DFT results

crystal	space group	observed	functional	result
HfURb2O6	Fm-3m, No. 225	-	r²SCAN	mean atomic volume 14.9 Å³ per atom
TiRh2Na2O6	C2/m, No. 12	-	r²SCAN	NN Ti–O separation 1.97 Å; NN Rh–O separation 2.05 Å; NN Na–O separation 2.37 Å
NpLi2K2O4	C2/m, No. 12	-	HSE06	computed VBM–CBM gap 3.58 eV
SnNb4C2As	P-6m2, No. 187	-	r²SCAN	carbon 2p occupation number per atom 3.2; mean energy of the filled carbon 2p states measured from the Fermi level -4.67 eV; arsenic 4s occupation number per atom 1.5; mean energy of the filled arsenic 4s states measured from the Fermi level -11.93 eV; arsenic 4p occupation number per atom 3.6; mean energy of the filled arsenic 4p states measured from the Fermi level -4.02 eV
Ag2BaSiTeS3	Cm, No. 8	-	r2SCAN+rVV10	principal EFG component V_zz at the Ag site 9.86 ×10²¹ V/m²; asymmetry parameter of the electric field gradient at Ag 0.39; principal EFG component V_zz at the Ba site -2.78 ×10²¹ V/m²; asymmetry parameter of the electric field gradient at Ba 0.50; magnitude of C_Q(Ba) 15.9 MHz; highest Ba NQR frequency 8.26 MHz
Pd4Fe	I4/m, No. 87	-	r²SCAN	modulus of elasticity in shear 54.3 GPa; elastic modulus (E) 148 GPa; Poisson's coefficient ν 0.37; volumetric mass density 11 g cm⁻³; K 184 GPa; universal elastic anisotropy index 1.7
Au4Ca5Ge	P4/mmm, No. 123	-	r²SCAN	plasma frequency 5.55 eV; root-mean-square Fermi velocity 7.08 ×10⁵ m/s; ρλ 12.4 ×10⁻¹⁶ Ω m²; minimum unscreened plasma frequency 3.97 eV; largest principal value of ω_p 6.18 eV; resistivity scaling figure of merit ρλ for the best axis 9.85 ×10⁻¹⁶ Ω m²
MnW4V5	P4/mmm, No. 123	-	r²SCAN	unscreened Drude ħω_p 5.73 eV; lowest principal unscreened plasma frequency 4.27 eV; position of the lowest plasmon resonance 16.21 eV; solar energy absorption of an opaque layer 36 %; visible light transmittance of a 10 nm film 18 %; hyperbolic spectral bandwidth Δ(ħω) 0.00 eV
HfEuS3	Pnma, No. 62	-	r²SCAN	electron effective mass m* 0.62 m_0
Nb2TaTe4S2	P3m1, No. 156	-	r2SCAN+rVV10	local magnetic moment on Ta 0.30 μ_B
CuTiHf	P4/mmm, No. 123	-	r²SCAN	N(E_F) including spin-orbit coupling 0.43 per eV per atom; cohesive energy including spin-orbit coupling 4.97 eV per atom
CoLiC4O4	P-43m, No. 215	-	r²SCAN	electron effective mass m* 4.60 m_0
C6H6AgNO3S	P2_1/c, No. 14	-	r2SCAN+rVV10	principal EFG component V_zz at the S site -1.92 ×10²¹ V/m²; asymmetry parameter of the electric field gradient at S 0.35; magnitude of C_Q(S) 3.21 MHz; highest S NQR frequency 1.64 MHz
Ag3MgSr2	Cm, No. 8	-	r²SCAN	Im ε_inter at ħω = 0.5 eV 62; Im ε_inter at ħω = 0.75 eV 36; Im ε_inter at ħω = 1 eV 23; Im ε_inter at ħω = 1.25 eV 24; Im ε_inter at ħω = 1.5 eV 18; Im ε_inter at ħω = 2 eV 12
CoPa2C2	I4/mmm, No. 139	-	r²SCAN	ρλ along the worst axis 57.6 ×10⁻¹⁶ Ω m²
LiAlMo2O8	P-1	density 3.9 g/cm³ (single crystal)	r²SCAN	modulus of elasticity in shear 39.4 GPa; elastic modulus (E) 99.8 GPa; Poisson's coefficient ν 0.27; volumetric mass density 3.92 g cm⁻³; K 60.3 GPa; universal elastic anisotropy index 1.5